At the DFT-PBEsol level, Cu3Au-type Pt3In shows a DOS near EF (about ±0.4 eV) of 0.671 states/eV per atom.
At the DFT (r2SCAN) level, C_i (q = 0) in Hf2Pt9Pd in P4/mmm (simulation box of 24 atoms) shows a displacement d_max of the most displaced host atom of 0.093 Å.
At the hybrid DFT (HSE06) level, Zn6Cd2SeTe7 in Pmm2 shows a median optical excitation energy of 5.310 eV.
At the r²SCAN+SOC level, La2AgF8(010) surface in C2/m (16.9 Å thin film) (remark: doubtful: it includes the strain energy of another functional's geometry) shows a surface energy γ of 0.46 J m⁻².
At the DFT (r2SCAN) level, ZrCo4Ge6(100) surface in I-42m (9.2 Å thin film) shows a ⟨dNN⟩ of 2.334 Å, a slab thickness between the outermost nuclei of 8.252 Å and a shortest interatomic distance of 2.242 Å.
According to AM05, As_Al (q = 0) (site 2 of 2) in AlBAs2 in R3m (72-atom supercell, referenced to the pure elements) (remark: doubtful: it includes the strain energy of another functional's geometry) has a defect formation energy of 1.77 eV.
According to DFT (r2SCAN), Pt_Fe in epsilon-Fe (1 in every 36 substituted) (remark: doubtful: the cells may be in different spin or electronic states, so their differences needn't come from the stated change) has a ⟨dNN⟩ (dopant site, 12-fold coordination) of 2.633 Å.
According to DFT (r2SCAN), Sb_Zn (next to 1 Se and 3 Te) in MgZn3Se2Te2 in P3m1 (1 in every 12 substituted) (remark: doubtful) has a computed largest energy gap near the Fermi level of 0.967 eV.